First-principles data

[PBE+D3(BJ)] WVS₄ in P6̄m2, no. 187, Br_S center (next to 3 V), 25% Br (remark: doubtful): density of states within about 0.4 eV of the Fermi level = 0.116 states/eV per atom
[LDA] rock-salt scandium arsenide in Fm3̄m, no. 225, V_Sc[0] center, 32-atom cell: density of states within about 0.4 eV of the Fermi level = 0.257 states/eV per atom
[TPSS] NiAl₂ in I4/mmm, no. 139, Zn_Al center, 1 in 18: density of states within about 0.4 eV of the Fermi level = 0.261 states/eV per atom
[LDA] Mg₄InSb in R3̄m, no. 166, Ge_Sb center, 1 in 4: density of states within about 0.4 eV of the Fermi level = 0.193 states/eV per atom
[LDA] CoNiSi₄ in P4/mmm, no. 123, Si_Ni[0] center, 24-atom cell: density of states within about 0.4 eV of the Fermi level = 0.264 states/eV per atom
[GGA-PBEsol] Sn₂SiGe₃ in P3m1, no. 156, In_Sn center (site 2 of 2), 5.56% In: density of states within about 0.4 eV of the Fermi level = 0.111 states/eV per atom
[GGA-PBE] ordered W₀.₂₅Mo₀.₇₅N in P3̄m1, no. 164, Ta_W center, 1 in 4: density of states within about 0.4 eV of the Fermi level = 0.400 states/eV per atom
[GGA-PBEsol] MnFeNiPt5 in Immm: density of states within about 0.4 eV of the Fermi level = 0.840 states/eV per atom, spin polarisation near the Fermi level = -13.85 %, largest spin moment on one atom = 3.592 μB, energy of mixing from MnFeNi6 and MnFePt6 in the Fm-3m structure = -11.01 meV/atom
[PW91] LaCu₂Si₂ in I4/mmm, no. 139: density of states within about 0.4 eV of the Fermi level = 0.273 states/eV per atom
[GGA-PBEsol] CaRhO3 in Cmcm, N substituting for O (4-fold site), 16.7% N: density of states within about 0.4 eV of the Fermi level = 0.352 states/eV per atom, net spin moment of the cell = 0.000 μB, largest spin moment on one atom = 0.000 μB
[LAK] ordered Si₀.₅Ge₀.₂₅Sn₀.₂₅ in R3m, no. 160: density of states within about 0.4 eV of the Fermi level = 0.032 states/eV per atom
[GGA-PBEsol] MgCNi₃ in R3̄m, no. 166, N_C center, 1 in 7 (remark: doubtful): density of states within about 0.4 eV of the Fermi level = 0.679 states/eV per atom